Computed values

RPBE gives tetragonal MoSi2(110) ∥ α-quartz SiO2(0001) (O-terminated) coincidence interface with Si on an Mo site (1 antisite/1.59 nm², 9:7 surface-cell match, twist angle 19°, strain in SiO2 of 4.4% and 4%) (remark: the same calculation in r2SCAN missed its lab check; an idealized interface, with no sites tried inside the SiO2; the partner has distorted; the conductor would break within itself first; the fracture surfaces are metastable; the bare oxygen-rich face may have a lower form) a Rice–Wang strengthening energy per antisite atom on the MoSi2 fracture surface (positive if strengthening, negative if embrittling) of -0.67 eV. RPBE predicts that Si occupying Mo sites at the coincidence-lattice interface of tetragonal MoSi2(110) against Ti-terminated TiN(111) (1 antisite/0.71 nm², 4:9 surface-cell match, twist angle 0.1°, strain in TiN of 0.9% and 0.6%) (remark: the same calculation in r2SCAN missed its lab check; an idealized interface, with no sites tried inside the TiN; the conductor would break within itself first) has a Rice–Wang strengthening energy per antisite atom on the TiN fracture surface (positive if strengthening, negative if embrittling) of -0.59 eV.